Compound & Theory & Remark & Result \\
\hline
La(001) on TiC(001) (rock salt structure) & r²SCAN+rVV10 & - & interface separation energy 2.22 J/m^2; W$_{ad}$ (capped at 2γ_metal) 1.68 J/m^2; contact angle θ 0 °; interlayer distance at the interface 2.42 Å \\
cubic iridium(100)/fcc gold(100) & r²SCAN+rVV10 & - & work of separation per unit area 3.46 J/m^2; shortest interatomic distance across the interface 2.61 Å; V$_{CPD}$ 0.507 eV \\
In0.125Al0.875N/Al0.875Ga0.125N on In0.125Al0.875N(0001) & HSE06 + spin-orbit coupling & - & ΔE$_{c}$ (Al$_{0.875}$Ga$_{0.125}$N relative to In$_{0.125}$Al$_{0.875}$N) 0.527 eV; theoretical band gap of In$_{0.125}$Al$_{0.875}$N 4.40 eV; theoretical band gap of Al$_{0.875}$Ga$_{0.125}$N 4.96 eV \\
rhombohedral diyttrium carbide (0001)/cubic iridium(111) & r²SCAN+rVV10 & - & work of separation per unit area 4.40 J/m^2; shortest interatomic distance across the interface 2.75 Å; V$_{CPD}$ -1.59 eV \\
calcium(001) deposited on zirconium carbide (001) (rock salt type) & r²SCAN+rVV10 & - & interface separation energy 1.35 J/m^2; W$_{ad}$ (capped at 2γ_metal) 1.10 J/m^2; contact angle θ 0 °; interlayer distance at the interface 2.48 Å \\
P6/mmm VB2(10-11) on F-43m CdS(110) & r²SCAN+rVV10 with HSE06 band edges & this method failed a lab check: a barrier's change between two metals on one substrate & electron barrier height -0.347 eV; hole barrier height 2.46 eV \\
pyrite-type palladium diarsenide (110)/rhombohedral NaInSe$_{2}$(10$\bar{1}$4) & r²SCAN+rVV10 & - & shortest interatomic distance across the interface 2.48 Å; dipole-induced potential shift at the interface 0.844 eV \\
two-layer MoS$_{2}$ (3R polytype) & r²SCAN+rVV10 & this method failed a lab check: work of separation & separation energy per unit area 0.342 J/m^2 \\
Cu(111) on BaWO4(001) (scheelite structure) & r²SCAN+rVV10 & this method failed a lab check: a work of adhesion's change between two substrates & interface separation energy 0.580 J/m^2; W$_{ad}$ (capped at 2γ_metal) 0.581 J/m^2; contact angle θ 133 ° \\
tetragonal zirconia(101) with a rhombohedral SnSb$_{2}$Te$_{4}$(0001) overlayer & r²SCAN+rVV10 with HSE06 band edges & - & ΔE$_{v}$ (SnSb$_{2}$Te$_{4}$ relative to ZrO$_{2}$) 3.56 eV; ΔE$_{c}$ (SnSb$_{2}$Te$_{4}$ relative to ZrO$_{2}$) -1.92 eV \\
rhombohedral KDyS$_{2}$(0001) with a cubic strontium fluoride (111) overlayer & r²SCAN+rVV10 with HSE06 band edges & 4f levels left out & ΔE$_{v}$ (SrF$_{2}$ relative to KDyS$_{2}$) -6.49 eV; ΔE$_{c}$ (SrF$_{2}$ relative to KDyS$_{2}$) -0.583 eV \\
fcc platinum(110)/FeB-type zirconium monogermanide (110), coincidence cell 3 & r²SCAN+rVV10 & - & work of separation per unit area 4.61 J/m^2; shortest interatomic distance across the interface 2.47 Å; V$_{CPD}$ 1.43 eV \\